Q: What does r2SCAN+rVV10, from the Fermi surface give for Er₁₅Ga₂Si₁₄ (Pmma, orthorhombic)?
A: The mean free-carrier plasma frequency ωpl is 3.39 eV.

Q: What does r2SCAN, from the Fermi surface give for BaGaSi₅ (Pnma, orthorhombic)?
A: The mean free-carrier plasma frequency ωpl is 3.47 eV.

Q: What does r2SCAN, from the Fermi surface give for TlMgGa₄O₈ (F4̄3m, cubic)?
A: The mean free-carrier plasma frequency ωpl is 2.20 eV.

Task: estimate the r2SCAN+rVV10, from the Fermi surface result for PbBi₃Sb₆ (R3m, rhombohedral).
Answer: mean free-carrier plasma frequency ωpl 3.32 eV

Q: What does r2SCAN, from the Fermi surface give for Y2Au6Cd (I4/mmm)?
A: The mean free-carrier plasma frequency ωpl is 5.22 eV.

Q: What does r2SCAN, from the Fermi surface give for Sr3Ca2Pt4Zn2P6 (P-3m1)?
A: The mean free-carrier plasma frequency ωpl is 4.33 eV.

Task: estimate the r2SCAN, from the Fermi surface result for L12 Cu₃Al.
Answer: mean free-carrier plasma frequency ωpl 9.27 eV

Task: estimate the r2SCAN, from the Fermi surface result for SrCa₂Pt₂Zn₂P₄ (P3̄m1, trigonal).
Answer: mean free-carrier plasma frequency ωpl 3.89 eV

Task: estimate the r2SCAN, from the Fermi surface result for ZrNbN₂ (P6₃/mmc, hexagonal).
Answer: mean free-carrier plasma frequency ωpl 4.89 eV

Q: What does r2SCAN, from the Fermi surface give for ScTiCu₃ (I4mm, tetragonal)?
A: The mean free-carrier plasma frequency ωpl is 3.57 eV.

Q: What does r2SCAN+rVV10, from the Fermi surface give for Nd3ScBi5 (P63/mcm)?
A: The mean free-carrier plasma frequency ωpl is 3.63 eV.

Task: estimate the r2SCAN, from the Fermi surface result for ScHf₃N₄ (Pm3̄m, cubic).
Answer: mean free-carrier plasma frequency ωpl 8.03 eV

Q: What does r2SCAN, from the Fermi surface give for BiTe₂ (P3̄m1, trigonal)?
A: The mean free-carrier plasma frequency ωpl is 7.39 eV.

Task: estimate the r2SCAN+rVV10, from the Fermi surface result for Ga₂SnBi₂ (I4/mmm, tetragonal).
Answer: mean free-carrier plasma frequency ωpl 7.65 eV

Q: What does r2SCAN, from the Fermi surface give for Sr₂ZrNbO₆ (P2₁/c, monoclinic)?
A: The mean free-carrier plasma frequency ωpl is 2.42 eV.

Task: estimate the r2SCAN, from the Fermi surface result for Sr₂Mg₂Ge₃ (Cmcm, orthorhombic).
Answer: mean free-carrier plasma frequency ωpl 1.64 eV

Q: What does r2SCAN+rVV10, from the Fermi surface give for NiNb₈PTe₈ (P2₁2₁2, orthorhombic)?
A: The mean free-carrier plasma frequency ωpl is 1.81 eV.

Q: What does r2SCAN+rVV10, from the Fermi surface give for ScZrTi (P-6m2)?
A: The mean free-carrier plasma frequency ωpl is 2.81 eV.

Q: What does r2SCAN, from the Fermi surface give for Tm11S15 (C2/m)?
A: The mean free-carrier plasma frequency ωpl is 2.53 eV.

Task: estimate the r2SCAN, from the Fermi surface result for YTe₂ (P4/nmm, tetragonal).
Answer: mean free-carrier plasma frequency ωpl 4.92 eV

Q: What does r2SCAN, from the Fermi surface give for InNbO₂F (P4/mmm, tetragonal)?
A: The mean free-carrier plasma frequency ωpl is 3.45 eV.

Task: estimate the r2SCAN+rVV10, from the Fermi surface result for NaW3Te3 (C2/m).
Answer: mean free-carrier plasma frequency ωpl 1.72 eV

Task: estimate the r2SCAN+rVV10, from the Fermi surface result for HgTaS₂ (R3̄m, rhombohedral).
Answer: mean free-carrier plasma frequency ωpl 4.02 eV

Task: estimate the r2SCAN, from the Fermi surface result for YScTe2 (Pmma).
Answer: mean free-carrier plasma frequency ωpl 2.95 eV